Formula  Symmetry  Case  Method  Remark  Result
IrH2F4 + BH3 → IrH3F3 + BH2F (gas-phase ligand exchange)  -  -  PW6B95-D3(BJ)//ωB97X-D3(BJ)  not checked against measurements; a species has a lower, rearranged form; strong spin-orbit coupling is left out; a species is a high-lying quartet, not what would really form  reaction enthalpy at 298 K -81.6 kJ/mol
a-InZnO (In:Zn = 5:1)  -  In atom (with a share of the trapped electrons; neighbours O at 2.19, 2.24, 2.40 and 2.50 Å; nearest metal Zn at 2.62 Å; 1.8 Å from the defect) at an O vacancy with one H 2.8 Å away (charge -1; as H on metal; the missing O was bonded to 2 In and 1 Zn; the metals nearest to the vacant site are In at 1.8 Å, Zn at 1.9 Å, In at 2.5 Å, Zn at 2.7 Å and In at 3.6 Å)  r2SCAN  a learned potential made the glass; it may ionize in a larger cell; metals trap two of the electrons, and in HSE06 such forms are almost never as stable as charge +1  gain of s electrons in the atom's sphere (relative to the same atom without the defect) 0.20
AlV2C  P63/mmc  hafnium substituting for aluminum  PBEsol on r2SCAN geometries  not checked against measurements  solution energy (against bulk Hf and bulk Al) 0.95 eV
SiH2I2 adsorbed on Si-terminated tetragonal WSi2(112) precovered with 18.5 W per nm²  -  1.24 nm² cell  r2SCAN+rVV10//rev-vdW-DF2  the same calculation in rev-vdW-DF2 missed its lab check on clean surfaces; an adsorbed state may be short-lived; it may split as it lands; the layer is metastable; it binds differently on the clean surface  change in adsorption energy from the clean surface (positive if weaker) -1.62 eV
MgO  Fm-3m  Os on Mg's site, net spin 1 μB at charge +1 and 0 μB at charge 0  DD-r2SCAN  such values missed their lab check  vertical emission energy if radiative (electron capture at charge +1) 2.71 eV; vertical photoionization energy (electron release from charge 0) 5.21 eV; vertical emission energy if radiative (hole capture at charge 0) 3.41 eV; vertical photoionization energy (hole release from charge +1) 5.92 eV
Ti(CH3)Cl3 + SiH2Cl2 → TiH(CH3)Cl2 + SiHCl3 (gas-phase ligand exchange)  -  -  PW6B95-D3(BJ)//ωB97X-D3(BJ)  not checked against measurements  activation enthalpy at 298 K (from separated reactants, singlet path) 106.1 kJ/mol
reaction Ti(N(CH3)2)3(Cp)* → Ti(cyclo[CCHCHCHCH])(N(CH3)2)3* + H* on Si-terminated C54-TiSi2(111)  -  -  harmonic transition-state theory on r2SCAN+rVV10//rev-vdW-DF2  the same calculation in rev-vdW-DF2 missed its lab check on barriers; the surface itself rearranges  log10 of the backward rate constant in s⁻¹ (300 °C, per site at unit coverages) 4.1
surface reaction Mo(HCl)(NH)(ads) → Mo(NH)(ads) + HCl(ads) on Mo/N-terminated β-Mo2N(001)  -  -  harmonic transition-state theory on rev-vdW-DF2  this method missed its lab check on barriers; the program warned about an electronic state  log10 of the backward rate constant in s⁻¹ (300 °C, per site at unit coverages) 9.7
N_O point defect close to the interface of amorphous Al2O3 on amorphous InGaZnO4  -  d = 1.4 Å from interface 2 into a-Al2O3, local coordination 3 × Al  HISS  one site in one model; a metastable level in HSE06; includes a wider rearrangement of the stack; not converged with the cell's size; the same calculation in HSE06 missed its lab check  transition level above valence band of amorphous InGaZnO4 (+3/+2) 2.26 eV
AlF3(a) → AlF2(a) + F(a) on the Al-terminated (100) face of NiAl  -  -  RPBE//rev-vdW-DF2  -  activation barrier from the adsorbed reactant 0.40 eV; energy of the transition state relative to the gas-phase reactant -1.69 eV
interstitial H near the Si2N2O/Si(001) interface  -  2.7 Å into the Si from interface 1, bonded to 1 N at charge +1, bonded to 1 Si at charge -1, Fermi level at the VBM of Si, against H2 molecules  r2SCAN  one site in one model; its depth differs with its charge; not checked against measurements  formation energy (charge +1) 0.46 eV
ZrHfO4  Pc  silicon substituting for hafnium next to tungsten substituting for hafnium, polar orthorhombic phase, Hf and Zr in alternate (001) planes, charge +1, spin 1/2, about C1 symmetry, nucleus: Zr with 7 O at 2.05 to 2.26 Å, 3.38 Å from the atom with the most spin  DD-PBE0 on HSE06 geometries  not checked against measurements  quadrupole coupling eQVzz/h of ⁹¹Zr -21.1 MHz
threefold-coordinated Si atom with one dangling bond and three C neighbours, near the interface between SiO2 and the polar (0001) and (000-1) faces of 4H-SiC (model no. 3)  -  0.6 Å into the 4H-SiC from interface 1, the Si face, (0001), of 4H-SiC against SiO2, total charge 0, reaction: Si-H → bare Si + H on a nearby anion  HISS + transition-state theory with a kT/h prefactor  one path at one site in one model; the same calculation in HSE06 missed its lab check  log10 of the zero-point-corrected forward rate per second (at 125 °C) -30.9; log10 of the zero-point-corrected forward rate per second (at 400 °C) -12.8
atomic N adsorbed on Pt(111), with a quarter layer of O in fcc hollows (2×2)  -  adsorbate loading of 0.94 per nm²  r2SCAN+rVV10  the program warned about an electronic state; a lower site may have been missed; at best metastable, as a reacted form is lower in r2SCAN+rVV10; a bond of the surface opens  net Bader charge on the adsorbate 0.01 e; work function change on adsorption 0.01 eV; magnitude of the adsorbate's Hirshfeld spin moment 0.00 μB
the aqueous cleavage of the Y-O bond of Y(OH)F(H2O)-OY(OH)2(H2O) (a cluster model of Y2O3) by H2O2 (keeping its O-O bond)  -  3 further explicit waters, etchant at 1 mol/L, a path on which the metal first binds the new group  ωB97M-V/C-PCM//B3LYP-D4  this method missed its lab check; includes the metal's uptake of water; the metal may hold too few waters; forms with a further bridge, which can be much lower, were left out  Gibbs energy of the reactant complex relative to the separated reactants (25 °C) -133.2 kJ/mol; Gibbs energy of the first transition state relative to the separated reactants (Y-O forms and H transfer, 25 °C) -115.2 kJ/mol; Gibbs energy of the intermediate relative to the separated reactants (with the bond whole and a new group other than water on the metal, 25 °C) -163.2 kJ/mol; Gibbs energy of the second transition state relative to the separated reactants (Y-O breaks, 25 °C) -105.7 kJ/mol; Gibbs energy of the product complex relative to the separated reactants (25 °C) -121.0 kJ/mol
wurtzite GaN  -  scandium substituting for gallium next to a nitrogen interstitial, charge +1, spin 1, about Cs symmetry, nucleus: N with 1 N at 1.26 Å, 2 Ga at 1.98 Å and 1 Sc at 2.59 Å, part of the defect, 1.26 Å from the atom with the most spin  r2SCAN on HSE06 geometries  in a test radical the isotropic part was over 25% off the all-electron value  isotropic ¹⁴N hyperfine coupling a 21.2 MHz; axial ¹⁴N hyperfine coupling b (A∥ = a + 2b) 9.97 MHz
amorphous In-Ga-Zn oxide (In:Ga:Zn = 5:1:6)  -  O atom (bonded to 1 In and 3 Zn at 1.96 to 2.12 Å), defect-free, quenched sample 5  HSE06 on r2SCAN geometries  such values missed their lab check; a learned potential made the glass  quadrupole coupling C_Q of ¹⁷O 2.16 MHz
Ti  P63/mmc  free-standing 2.32 nm thick (0001) film, 10 atomic layers, 300 K, current along [1-100]  r2SCAN  not checked against measurements; magnetic here, unlike the bulk, perhaps spuriously; functionals differ widely on its moments  ballistic conductance per width 16.9 G₀/nm; ballistic conductance per cross-sectional area 0.565 ×10¹⁵ S/m²; ratio to the bulk's ballistic conductance per area 0.951; ratio to the bulk's conductivity (at the same constant relaxation time) 0.846; share of the ballistic conductance in the majority spin channel 56 %
SiO2/Si0.5Ge0.5(001) strained to Si  -  Si dangling bond (backed by two Si and one Ge, a centre of the Pb family) near the interface, 0.9 Å into the Si0.5Ge0.5 from interface 1, total charge 0, reaction: Si• + NH3 → Si-NH2 + H  RPBE  one path at one site in one model; the bonds that change differ from those named; the released atom ends up bonded, not free; may include a change elsewhere in the stack; not checked against measurements  energy of the transition state relative to the neutral dangling bond alone and NH3 in the gas 1.18 eV
the reaction Al(iPr-amd)(CH3)* → Al(iPr-amd)* + CH3* on Co(0001)  -  iPr-amd: N,N'-diisopropylacetamidinate  r2SCAN+rVV10//rev-vdW-DF2  this method puts whole depositions too far uphill  reaction energy (each species adsorbed separately) -0.33 eV
Si  Fd-3m  platinum interstitial at the 30° Shockley partial, Burgers vector 1/6⟨112⟩, line along ⟨110⟩, glide plane (111), core structure: glide set, with its core atoms paired along the line, one defect per 15.4 Å of line  HSE06 on r2SCAN geometries  not checked against measurements  most stable charge state (at the core, Fermi level at mid-gap) 0.00 e; most stable charge state (in the bulk, Fermi level at mid-gap) 0.00 e
wurtzite AlN  P63mc  Tc on Al's site, charge -2, spin 2, about Cs symmetry, nucleus: Al with 4 N at 1.81 to 1.92 Å, 3.27 Å from the atom with the most spin, mean of 2 alike  HSE06  the isotropic part lacks core polarization  principal ²⁷Al hyperfine value (smallest in size) 2.34 MHz; principal ²⁷Al hyperfine value (middle in size) 3.11 MHz; principal ²⁷Al hyperfine value (largest in size) 3.86 MHz
hydroxylated α-Al2O3(0001) (15.3 bridging OH/nm²)  -  band of the Al-O stretch of OH bonded to two Al and Hf (the higher in wavenumber of 2 such; one mode per cell) at the reacting site before the step O-H* + (O)2HfCl2* → (O)3HfCl* + HCl (earlier: HfCl4 binds at O-H and loses Cl as HCl, then the grafted group loses Cl as HCl to another O-H), simulation cell of 1.4 nm²  r2SCAN+rVV10  less sure, as it couples to atoms that were held  share of the named motion in the band 76 %
aqueous complexation [Ru(C2O4)2(H2O)2]⁻ + C2O4²⁻ = [Ru(C2O4)3]³⁻ + 2 H2O  -  ligand, in any protonation state: oxalate  LC-ωPBE-D3(BJ)/SMD//B3LYP-D4 with no outer waters  the same calculation in ωB97M-V/SMD missed its lab check; the method's mean absolute error on like measurements is 10.4 log units  log10 of the binding constant at 25 °C 13.8